Computed values

According to HSE06, a lithium–boron defect pair ($\mathrm{Li_{Ga}}$–$\mathrm{B_{Ga}}$) in wurtzite GaN (charge -1, spin 1/2, about C1 symmetry, nucleus: Ga with 4 N at 1.94 to 2.00 Å, 3.27 Å from the atom with the most spin) (remark: the sign means little, as η is near 1) has a ⁶⁹Ga nuclear quadrupole coupling eQV_zz/h of 6.82 MHz and an EFG asymmetry parameter η of 0.90.
According to DD-PBE0 on HSE06 geometries, a vacancy–lithium defect pair ($\mathrm{V_{O}}$–$\mathrm{Li_{Ga}}$) in beta-Ga$_{2}$O$_{3}$ (charge +2, spin 1, on the Ga site with 4 O at a mean 1.84 Å and the O site with 3 Ga at a mean 1.91 Å, about Cs symmetry, nucleus: Ga with 4 O at 1.83 to 1.87 Å, 3.31 Å from the atom with the most spin, mean of 2 alike) has a ⁶⁹Ga nuclear quadrupole coupling eQV_zz/h of 18.0 MHz and a Voronoi spin population of the atom of -0.002 electrons.